Simulation summary

We ran r2SCAN on r2SCAN+rVV10 geometries on a surface O atom (bonded to 3 Zr, and to B of the adsorbate; 1.0 Å below the adsorbate-free surface's top heavy atom) beside the adsorbed product of the step O-H* + BCl3 → O-BCl2* + HCl on hydroxylated monoclinic ZrO2(-111) surface (4.5 bridging OH/nm²) (0.75 nm⁻² coverage) (remark: the product may have lower forms) and found that its Bader effective charge of oxygen in the ground state is -1.51 e and its Bader atomic charge q(O) in the core-hole final state, hole charge counted is -0.91 e. We ran r²SCAN on a Ta-for-Hf substitution complexed with an O vacancy (TaHf–VO) in ordered Hf0.5Zr0.5O2 in Pc (ferroelectric orthorhombic phase with alternating (001) planes of Hf and Zr, q = -1, at the O site neighboring 2 Hf at 2.12–2.24 Å and 2 Zr at 2.15–2.26 Å) (remark: the vacancy's electrons may be shared out unevenly) and found that its O Bader charge (one atom, 3.1 Å from the defect center) is -1.37 e, its O Bader charge averaged over 3 atoms located 3.2 Å from the center of the defect is -1.32 e, its O Bader charge (one atom, 3.5 Å from the defect center) is -1.33 e, its O Bader charge (one atom, 3.6 Å from the defect center) is -1.33 e, its O Bader charge (one atom, 3.7 Å from the defect center) is -1.33 e and its O Bader charge (one atom, 3.9 Å from the defect center) is -1.32 e. We ran r²SCAN on a C-for-O substitution complexed with a Ta-for-Hf substitution (CO–TaHf) in monoclinic HfO2 (defect charge +3, O site with CN = 3, host d(O–Hf) = 2.04–2.14 Å) and found that its O Bader charge (one atom, 1.5 Å from the defect center) is -1.16 e, its O Bader charge (one atom, 1.7 Å from the defect center) is -1.19 e, its O Bader charge (one atom, 2.3 Å from the defect center) is -1.33 e, its O Bader charge (one atom, 2.4 Å from the defect center) is -1.31 e, its O Bader charge (one atom, 2.6 Å from the defect center) is -1.30 e and its O Bader charge (one atom, 2.8 Å from the defect center) is -1.32 e. We ran r²SCAN on Ca on Al's site next to interstitial Cu in alpha-Al2O3 in R-3c (charge 0) and found that its O Bader charge averaged over 2 atoms located 5.0 Å from the center of the defect is -1.67 e. When a surface O atom (bonded to H and 2 Zn; accepting an H bond from O; 0.2 Å above the adsorbate-free surface's top heavy atom) beside intact adsorbed H2O on hydroxylated wurtzite ZnO(0001), with 5.6 bridging OH per nm² (coverage 0.92 per nm²) is calculated with r2SCAN on r2SCAN+rVV10 geometries (remark: the slab has an unscreened polarization field; a bond of the surface opens), the Bader effective charge of oxygen in the ground state is -1.29 e and the Bader atomic charge q(O) in the core-hole final state, hole charge counted is -0.81 e. When a Se-for-O substitution (SeO) in monoclinic Ga2O3 (charge +2, on the O site with 3 Ga at 1.84 to 1.94 Å, atom: O with 1 Se at 1.86 Å and 2 Ga at 1.94 to 2.13 Å, 1.9 Å from the defect) is calculated with r²SCAN, the ground-state partial charge on oxygen from Bader analysis is -1.11 e and the O Bader charge variation ΔQ with respect to the perfect lattice is 0.19 e. We ran r²SCAN on a Hf-for-La substitution complexed with a La vacancy (HfLa–VLa) in hexagonal La2O3 in P-3m1 (charge 0, on the O site with 4 La at 2.37 to 2.45 Å, atom: O with 3 La at 2.28 to 2.32 Å, 2.5 Å from the defect) and found that its ground-state partial charge on oxygen from Bader analysis is -1.33 e and its O Bader charge variation ΔQ with respect to the perfect lattice is 0.03 e. When an O atom (in C9H17N2O3Ti; bonded to C and O) of the adsorbed product of the step O-Ti(C5H5)(NMe2)2* + O3 → O-Ti(NMe2)2(C5H5O3)* (earlier: TiCp(NMe2)3 binds at O-H and loses NMe2 as HNMe2) on (101)-oriented α-cristobalite SiO2 with a single-silanol surface concentration of 4.9 × 10¹⁴ cm⁻² (0.61 nm⁻² coverage) is calculated with r2SCAN on r2SCAN+rVV10 geometries (remark: the product may have lower forms), the Bader effective charge of oxygen in the ground state is -0.56 e. We ran r2SCAN on r2SCAN+rVV10 geometries on an O atom (in C5HF6O2; bonded to C, and to In of the surface; accepting an H bond from O; one of 2 alike) of reacted hexafluoroacetylacetone (enol) (split into C5HF6O2 (on In) and H (on O)) on hydroxylated bixbyite In2O3(111) substrate with 3.4 × 10¹⁴ bridging OH groups/cm² (0.56 nm⁻² coverage) (remark: other products may be lower) and found that its Bader effective charge of oxygen in the ground state is -1.22 e, its Bader atomic charge q(O) in the core-hole final state, hole charge counted is -0.74 e, its ΔN_Bader of the adsorbate (core-hole state minus ground state, overestimates charge transfer) is 0.26 and its max–min spread in initial-state O 1s chemical shifts among like atoms is 0.20 eV.